At the r²SCAN level, an O atom (bonded to 1 In, 1 Ga and 1 Zn; 3.18 Å from the defect) at an O vacancy holding one H (charge +1; as H on metal; the missing O was bonded to 2 Ga and 1 Zn; nearest metals Ga at 1.9 Å, Zn at 2.4 Å, Ga at 2.9 Å, Ga at 3.0 Å and In at 3.5 Å) in a-InGaZnO4 (remark: not checked against measurements; a learned potential made the glass; without the cell's charged background, about 0.2 eV higher per unit of positive charge; with the core hole its sign may differ) shows an initial-state ΔBE(O 1s) vs. the O mean in the defect-free film of 0.34 eV and an initial-state O 1s core-level binding energy shift relative to the same atom in the defect-free structure of 0.14 eV.